Al₅Zn intermetallic in No. 51 by DFT-HSE06 => formation energy 0.1 eV/atom
YAgCd intermetallic in No. 12 by SCAN+rVV10 => formation energy -0.4 eV/atom
Ti₅Mo₂ intermetallic in No. 139 by SevenNet-l3i5 (machine-learned potential) (remark: doubtful: it relaxed to a cell whose proportions differ from the given one's by over 8%) => formation energy -0.1 eV/atom
Mg3PdGa2Al3 in P-62m by DFT-HSE06 => formation energy -0.4 eV/atom
AgAl6Sn in P4/mmm by DFT-PBEsol => formation energy 0.1 eV/atom
NbTiCo10 in R-3 by DFT-r2SCAN (remark: doubtful: it includes the strain energy of another functional's geometry) => formation energy 0.0 eV/atom
ScAgZn₄ intermetallic in No. 186 by PET-OMAD-S (machine-learned potential) => formation energy -0.2 eV/atom
VPt in P4/nmm by r²SCAN-L => formation energy -0.4 eV/atom
WRh₃ intermetallic in No. 194 by WC (remark: doubtful: it includes the strain energy of another functional's geometry) => formation energy -0.3 eV/atom
Mn₄Co₅ intermetallic in No. 139 by GAM => formation energy -0.1 eV/atom
Pd2Si3 in P-4c2 by LAK (remark: doubtful: it includes the strain energy of another functional's geometry) => formation energy 0.1 eV/atom
KLuTe2 in P63/mmc by MACE-MPA-0 (machine-learned potential) => formation energy -1.4 eV/atom